- bond scission of adsorbed CHF₃ that gives CF₃* and H* on rhodium (111): RPBE//rev-vdW-DF2 (remark: not checked against measurements) reaction energy (each species adsorbed separately) 0.14 eV
- first transition state in the aqueous cleavage of the Si-Si bond of SiF-Si at a corner of a ten-atom cage cut from silicon and capped with H, as on a (111) face (a cluster model of silicon) by HF, 3 further explicit waters, etchant at 1 mol/L, associative path; at this point: Si-F forms and 2 H transfers: B3LYP-D4/C-PCM Si-Si distance (bond to the leaving group) 2.353 Å, magnitude of the imaginary frequency 365 cm-1, Si-F distance (forming bond) 1.947 Å, angle between the forming bond and the bond to the leaving group 87 degrees
- β-silicon nitride (P6₃/m), N antisite on the Si site, charge 0, spin 1/2, about C1 symmetry, nucleus: Si with 4 N at 1.71 to 1.85 Å, 2.99 Å from the atom with the most spin: r2SCAN on HSE06 geometries net spin on the atom (in its Voronoi cell) 0.011 electrons
- Cu (copper) (Fm-3m), atomic F adsorbate on the (100)-oriented surface, stepped (9 -1 1) surface without reconstruction, 11.4 Å terraces, step edges parallel to [011], one F for every 7.6 Å of step, at the terrace center and 1-fold coordinated by terrace Cu: PBEsol height above the unrelaxed terrace 1.86 Å, shortest F-Cu distance 1.82 Å
- RhSi (rhodium silicide) (P2₁3), unsupported nanowire of diameter 0.59 nm with its axis along [100], made, 10 atoms per unit cell, composition Rh₅Si₅: r2SCAN (remark: partly reconstructed from the ideal cut) density of states at the Fermi level 0.0931 states/(eV atom)
- aqueous-phase ligand exchange [Ga(C₂H₃O₂)(H₂O)₅]²⁺ + C₂H₃O₂⁻ → [Ga(C₂H₃O₂)₂(H₂O)₄]⁺ + H₂O, ligand, in any protonation state: acetate: ωB97M-V/SMD//B3LYP-D4 with 12 explicit outer waters plus a DLPNO-CCSD(T) correction found without them (remark: the same calculation in ωB97M-V/SMD missed its lab check; the method's mean absolute error on like measurements is 2.3 log units; a structure keeps a stray imaginary mode) log10 of the binding constant at 25 °C 4.2
- H-covered Si(110), reaction Si3H8(g) + H* → Si2H5* + SiH4(g) (exchange with a surface group; the molecule's Si atom gives one of its own H atoms to the leaving group, and takes the surface's) at a surface Si atom, 1.25 nm² cell: ωB97M-V//r2SCAN+rVV10 (remark: not checked against measurements) activation barrier (from the adsorbed state) 1.73 eV, transition-state energy (relative to the separated reactants) 1.31 eV, reverse barrier (from the adsorbed products) 1.80 eV, overall barrier (largest rise from any state to a later one, desorption included) 1.73 eV
- monoclinic hafnia (P2₁/c), Te at the O position, O site in a shell of 3 Hf, mean radius 2.08 Å, charge states +3 and +2 with net moments of 1 μB and 0 μB respectively, the +3 state being metastable: HSE06 + one-dimensional multiphonon theory (remark: it has rearranged away from the named sites; one charge is never the lowest (negative U); the host also self-traps holes; the repulsion is overstated; depends on where the coupling is taken; such values missed their lab check badly, and real capture can be far faster) direct multiphonon capture cross-section at 300 K (hole capture at charge +2) 4.2e-23 cm², direct multiphonon capture cross-section at 450 K (hole capture at charge +2) 6.2e-22 cm², direct multiphonon capture coefficient at 300 K (hole capture at charge +2) 2.8e-16 cm³/s, activation energy of the capture cross-section near 300 K (hole capture at charge +2) 0.17 eV
- reaction Ru(tmm)(CO)3* → Ru(tmm)(CO)2* + CO* on Ru(0001) precovered with 1.9 tmm per nm², 1.59 nm² cell, tmm: trimethylenemethane: RPBE//rev-vdW-DF2 (remark: the clean surface's value is doubtful) energy of the transition state less that on the clean surface, both relative to the gas 0.65 eV
- a-SiO₂ (4.1 OH/nm²), surface O atom (bonded to Si; accepting an H bond from N, accepting an H bond from O; 0.4 Å below the adsorbate-free surface's top heavy atom) beside reacted HNEtMe (turned into C3H10N (with H from the slab, with no bond to the surface)), adsorbed at a surface density of 0.69 × 10¹⁴ per cm²: r2SCAN on r2SCAN+rVV10 geometries (remark: one small patch, and a learned potential made the glass; the surface is metastable, as it has a lower form; other products may be lower) Bader charge of O (ground state) -1.52 e, Bader charge of O (with the core hole, counting its charge) -0.84 e
- [Si(OH)₃(BH₃)]⁻ + H₂O₂ → [Si(OH)₃(OBH₃)]⁻ + H₂O (in water), undissociated solutes at 1 mol L⁻¹ in pure water, no explicit solvent molecules: r2SCAN-D4/SMD//B3LYP-D4 (remark: checked against only a few measurements) Gibbs energy of reaction at 25 °C -479.8 kJ/mol
- free-standing (010) slab of nonpolar orthorhombic (Pbcn) ZrO₂ with 6 cation layers, hkl relative to a 5.0 Å × 5.6 Å × 5.2 Å cell, unpassivated: r2SCAN on r2SCAN+rVV10 geometries (remark: not checked against measurements; the Pbcn crystal isn't quite a minimum; the film left that phase as it relaxed, and what it became depends on the search) excess energy per surface area (mean of both faces, relative to the crystal) 1.263 J/m², energy relative to the bulk monoclinic (P21/c) phase 468.2 meV per cation, magnitude of the difference between its faces' vacuum levels 0.00 eV